Simulation summary

[HSE03] ZrTiPd [P4/nmm]: density of states within about 0.2 eV of the Fermi energy = 0.664 states/eV per atom
[HLE17] Co2HfSi2 [I4/mmm], -1% biaxial strain in the (110) plane: density of states within about 0.2 eV of the Fermi energy = 0.554 states/eV per atom
[revPBE0] Tl₂Ga₂Se₃Te [R3m]: calculated Eg = 0.9 eV
[DFT (PBEsol)] Cs₂NaInH₆ [Fm3̄m]: minimum optical phonon frequency ω_min at the Γ point (imaginary modes negative) = 74.61 cm⁻¹, direction-averaged optical dielectric constant = 4.148, long-wavelength refractive index n∞ averaged over polarisation directions = 2.037, linear birefringence (e-ray index minus o-ray index) = 0.000
[RS-DDH] RbNa₂OCl [P4/mbm]: calculated Eg = 3.8 eV
[r2SCAN meta-GGA] YInO3 [Pnma]: maximum first-shell bond length around oxygen = 2.313 angstrom
[WC] MnCoRhSn [Pmmm]: density of states within about 0.2 eV of the Fermi energy = 0.428 states/eV per atom, Fermi velocity averaged over the Fermi surface = 2.889 10⁵ m/s, near-EF spin polarization = 24.41 %, maximum local spin moment = 3.460 μB
[r2SCAN meta-GGA] Co₂Pt₈ZnCd [I4/mmm], at 5 GPa (remark: without LO-TO splitting): ω_max(Γ) = 253 cm⁻¹
[GW (G₀W₀@HSE06)] Sc2InAl2N5 [C2/m]: calculated Eg = 3.3 eV
[DFT (PBEsol)] Ti2N2O [I4/mmm]: volume = 14 Å³/atom
[PBEsol+DMFT] Cr₂W [Fmmm]: largest lasting magnetic moment of any d shell in the paramagnetic regime = 0.091 μB, largest instantaneous d-shell magnetic moment = 1.899 μB, quasiparticle mass enhancement factor m*/mb = 1.189
[r2SCAN meta-GGA] ZrNbC₂ [R3̄m]: ΔHf = -0.9 eV per atom
[DFT (PBEsol)] CaPbSSe [R3m]: volumetric mass density = 5.798 g/cc, avg. NN distance rNN = 2.903 angstrom, a-axis lattice constant = 4.152 angstrom, lattice parameter c = 20.62 angstrom, mean distance d_avg of the 6 nearest atoms from the Ca site = 2.893 angstrom
[PBEsol+D3(BJ)] KAlTe₂ [I4/mcm]: Γ-point frequency of the computational cell's topmost phonon branch = 344.9 cm⁻¹
[DFT (PBEsol)] Ga2NSb [Cm] (remark: without LO-TO splitting): ω_max(Γ) = 607 cm⁻¹
[HSE06 hybrid DFT] ScAu4 [C2/m]: density of states within about 0.4 eV of the Fermi energy = 0.218 states/eV per atom
[BLYP+D3(BJ)+SOC] NaCdIrH₆ [F4̄3m] (remark: without LO-TO splitting): ω_max(Γ) = 2097 cm⁻¹
[r2SCAN meta-GGA] Mg₂Si₂PSbAs₂ [C2] (remark: doubtful): static k value = 11
[r2SCAN meta-GGA] ceria (CeO2) [Fm-3m], -0.8% biaxial strain in the (001) plane: E_strained − E_unstrained = 2.605 meV/atom, direction-averaged in-plane stress σip (positive for tension) = -3.328 GPa
[N12] Zn₂HfTiO₆ [R3]: orientationally averaged effective hole mass (harmonic average) = 2.186 m0
[WC] CaPdAgZn [R3m]: calculated Eg = 0.0 eV
[optB88-vdW] SrLaZn₂Si₂ [P3̄m1] (remark: doubtful: the average over energy may be far from the value at the Fermi level itself, and can even change the other way): density of states within about 0.2 eV of the Fermi energy = 0.405 states/eV per atom
[DFT-LDA] SrLi6F8 [R-3] (remark: doubtful: it includes the strain energy of another functional's geometry): ΔHf = -3.2 eV per atom
[BLYP] Sc₄Co [I4/m] (remark: doubtful: it includes the strain energy of another functional's geometry): ΔHf = -0.2 eV per atom
[PET-OMAD-S (machine-learned potential)] AlB₂N₃ [Imm2] (remark: without LO-TO splitting): ω_max(Γ) = 945 cm⁻¹
[DFT-LDA] YIrGa₅ [P4/mmm]: volume = 17 Å³/atom
[BEEF-vdW] NiSn [P6₃/mmc]: minimum optical phonon frequency ω_min at the Γ point (imaginary modes negative) = 126.3 cm⁻¹
[DFT (PBEsol)] MgC2 [P42/mnm], -0.5% biaxial strain in the (001) plane (remark: without LO-TO splitting): ω_max(Γ) = 1941 cm⁻¹
[MACE-MPA-0 (machine-learned potential)] Ta₂CrIr [P4/mmm]: volume = 15 Å³/atom
[MACE-MPA-0 (machine-learned potential)] W₂Re [Cmmm] (remark: without LO-TO splitting): ω_max(Γ) = 172 cm⁻¹
[DFT (PBEsol)] YScV₂O₈ [I4̄], (001)-plane biaxial strain: +1.5%: calculated Eg = 2.5 eV
[HSE06+D3] LuScTe₂BrCl [Pmm2]: minimum optical phonon frequency ω_min at the Γ point (imaginary modes negative) = 46.90 cm⁻¹